Simulation summary

one Pt adatom on free-standing monolayer 1H-MoS2 with one Mo replaced by Re, at the relaxed adatom position / r2SCAN+rVV10 (remark: this method missed its lab check) / distance from the sheet's mid-plane: 2.70 Å
gas-phase dissociative electron attachment e⁻ + SiMe(OH)3 → Si(OH)3⁻ + CH3 / r2SCAN-D4//ωB97X-D3(BJ) (remark: not checked against measurements) / thermochemical threshold at 0 K: 2.70 eV
amorphous InGaZnO_x (In/Ga/Zn molar ratio 3/1/2), Zn atom (neighbours O at 1.89, 1.98 and 2.01 Å; H at 1.72 Å; nearest metal Ga at 3.12 Å; 1.72 Å from the defect) at an O vacancy holding two H (charge 0; as two H on metals; the missing O was bonded to 1 In, 1 Ga and 2 Zn; nearest metals Zn at 1.9 Å, Ga at 1.9 Å, Zn at 2.2 Å, In at 2.8 Å and Ga at 3.4 Å) / r2SCAN (remark: such values missed their lab check; a learned potential made the glass; the sign means little, as η is near 1) / C_Q(⁶⁷Zn): 16.5 MHz / quadrupolar asymmetry parameter η_Q: 0.97
gas-phase dissociation Ru(OMe) → Ru + OCH3 / ωB97M-V//ωB97X-D3(BJ) (remark: not checked against measurements; an atom's spin-orbit lowering may be too small) / BDE(0 K): 2.88 eV
As dangling bond (backed by one As, one Ga and one In) with added H near the interface of Al2O3 on As-terminated In0.5Ga0.5As(001), distance from interface 1 0.9 Å, within In0.5Ga0.5As, upper (001) face ending in As and adjoining Al2O3 / r2SCAN (remark: one site in one model; a lower structure may be missing; not checked against measurements) / reaction energy ΔE of passivation by atom exchange with H2 molecules, for a Fermi level in the middle of the In0.5Ga0.5As band gap (ΔE < 0 if exothermic): -0.36 eV
an isolated pair of neutral Mn and In atoms, lowest electronic state found, relative to the separate atoms / scalar-relativistic MP2 (remark: not checked against measurements) / V(r = 0.3 Å): 7878.6 eV / V(r = 0.35 Å): 5303.9 eV / V(r = 0.4 Å): 3703.8 eV / V(r = 0.45 Å): 2676.0 eV / V(r = 0.5 Å): 1973.0 eV / V(r = 0.6 Å): 1058.3 eV
dissociative electron attachment to gas-phase BClI yielding Cl⁻ and BI / ωB97M-V//ωB97X-D3(BJ) (remark: not checked against measurements) / thermochemical threshold at 0 K: 0.09 eV
SiO2 (amorphous, dried, strained and exposed Si, free OH: 1.4/nm²), Cl atom (in Cl5Ta; bonded to Ta; Cl-Ta 2.32 Å; one of 3 alike) of reacted TaCl5 (inserted into a surface Si-O bond), areal coverage of 0.69 per square nanometer / HSE06 ΔSCF on r2SCAN+rVV10 geometries (remark: not checked against measurements; one small patch, and a learned potential made the glass; the surface is metastable, as it has a lower form; other products may be lower) / Cl 2p3/2 binding energy minus the mean 2p3/2 binding energy of the inequivalent Cl atoms bonded to Ta in gaseous TaCl5: -1.51 eV